DFT results

| formula | space group | system | functional | remark | E_vac − E_F [eV] |
|---|---|---|---|---|---|
| NbNi₈ | - | (100)-cut slab, roughly 11 Å in thickness, a {110} face of the cubic parent, outermost nickel substituted with copper | HSEsol | doubtful | 4.7 |
| FePt₄(110) slab | I4/m | 13.0 Å slab | r²SCAN | - | 5.1 |
| SrAg₅In | - | (100)-cut slab, approximately 7 Å thick, with Hg on the outermost Ag sites | r²SCAN | - | 4.0 |
| Nb₂CSe₂ | R3̄m | atomically thin sheet, number of layers: 2 | LDA | doubtful: the differences between the cells may be largely numerical noise or rounding | 5.3 |